DFT results

formula & system & functional & remark & a-axis high-frequency permittivity ε$_∞$ & bb component of the electronic dielectric tensor & clamped-ion dielectric constant in the c direction \\
\hline
anatase-type TiO$_2$ containing 2 interstitial H and 2 Ti-site Al for every 8 formula units & space group P21, fully optimized lattice, most stable atomic arrangement found, axes referred to ideal anatase with a ≤ b & LDA & the same calculation in PBEsol on the r2SCAN+rVV10 structure missed its lab check & 6.02 & 6.02 & 5.02 \\
perovskite-phase SrTiO$_3$ & (001) film clamped to the lattice of SrMoO3, space group Ima2, pseudocubic axes a ≤ b & PBEsol on r2SCAN+rVV10 geometries & this method missed its lab check & 5.78 & 5.78 & 6.15 \\
periodic (111) heterostructure of alternating SrTiO$_3$ and SrHfO$_3$ perovskite layers & 2 and 2 cation planes in turn, stress-free, space group Pc, pseudocubic axes a ≤ b ≤ c & PBEsol & the same calculation in PBEsol on the r2SCAN+rVV10 structure missed its lab check & 5.25 & 5.27 & 5.27 \\
Ruddlesden-Popper Sr3Ti2O7 & stress-free, space group I4/mmm, the ideal Ruddlesden-Popper cell's axes a ≤ b & r2SCAN+rVV10 & not checked against measurements; from finite fields, so perhaps 2-3% low & 4.96 & 4.96 & 4.79 \\
periodic (110) heterostructure of rutile-structured TiO$_2$ and ZrO$_2$ & cation planes per layer: 1 and 3 alternating, stress: 0, space group: Pm, axes: ideal rutile cell, a ≤ b & PBEsol on r2SCAN+rVV10 geometries & this method missed its lab check & 5.23 & 5.23 & 5.77 \\
rutile-phase TiO$_2$ & (100) film at -1% biaxial strain, space group Pnnm, the ideal rutile cell's axes & LDA & the same calculation in PBEsol on the r2SCAN+rVV10 structure missed its lab check & 7.45 & 7.29 & 8.84 \\
anatase TiO2 with 1 Zn for Ti and 1 O vacancy in 16 formula units & lowest arrangement found, stress-free, space group Pm, the ideal anatase cell's axes a ≤ b & LDA & the same calculation in PBEsol on the r2SCAN+rVV10 structure missed its lab check & 6.59 & 6.16 & 5.98 \\
perovskite CaTiO$_3$ with 2 substitutional Ta_Ti and 1 V_Ca in 8 formula units & lowest-energy configuration found, zero stress, space group P1, pseudocubic axes with a ≤ b ≤ c & PBEsol & the same calculation in PBEsol on the r2SCAN+rVV10 structure missed its lab check & 5.87 & 5.81 & 5.74 \\
Sn-doped SrTiO$_3$ perovskite (7 Sn replacing Ti per 8 f.u.) & single SQS, zero stress, space group P-1, pseudocubic axes a ≤ b ≤ c & PBEsol & the same calculation in PBEsol on the r2SCAN+rVV10 structure missed its lab check & 4.58 & 4.59 & 4.60 \\
perovskite SrTiO3 with 5 Sn for Ti in 8 formula units & one quasi-random cell, stress-free, space group P1, pseudocubic axes a ≤ b ≤ c & PBEsol on r2SCAN+rVV10 geometries & this method missed its lab check; its symmetry isn't settled & 4.82 & 4.82 & 4.85 \\
Hf-substituted anatase TiO$_2$ (2 Hf on Ti sites per 8 formula units) & space group P-1, single quasi-random configuration, relaxed stress-free cell, referred to ideal anatase axes with a ≤ b & PBEsol & the same calculation in PBEsol on the r2SCAN+rVV10 structure missed its lab check; functionals give different space groups & 6.16 & 6.03 & 5.56 \\
strontium- and tantalum-doped TiO$_2$ anatase (1 Sr and 2 Ta in place of titanium in 8 formula units) & space group P1, fully optimized lattice, most stable atomic arrangement found, axes referred to ideal anatase with a ≤ b & PBEsol & the same calculation in PBEsol on the r2SCAN+rVV10 structure missed its lab check & 5.67 & 5.64 & 5.26 \\
(N, H) co-doped rutile TiO$_2$ (1 O-site N and 1 interstitial H in 8 f.u.) & most stable of the configurations tested, unstressed, monoclinic Cm, axes as in ideal rutile with a ≤ b & r2SCAN+rVV10 & not checked against measurements; from finite fields, so perhaps 2-3% low & 6.35 & 6.47 & 7.59 \\
periodic (001) heterostructure of rutile-structured TiO$_2$ and ZrO$_2$ & C2/c phase, 2/1 cation-layer periodicity, no external stress, ideal rutile frame with a ≤ b & PBEsol & the same calculation in PBEsol on the r2SCAN+rVV10 structure missed its lab check; the rutile cell can't hold a distortion that may lower it & 6.34 & 6.34 & 7.35 \\
Sn-doped BaTiO$_3$ perovskite (2 Sn replacing Ti per 8 f.u.) & single SQS, zero stress, space group Cm, pseudocubic a ≤ b ≤ c & PBEsol & the same calculation in PBEsol on the r2SCAN+rVV10 structure missed its lab check & 5.54 & 5.54 & 5.34 \\
perovskite-phase BaSnO$_3$ & pseudomorphic (110) layer, equibiaxial strain 0%, crystal symmetry C2/m, pseudocubic axis convention a ≤ b & PBEsol & the same calculation in PBEsol on the r2SCAN+rVV10 structure missed its lab check; its symmetry isn't settled; the gap is narrow, which makes responses unsure & 4.98 & 4.98 & 4.99 \\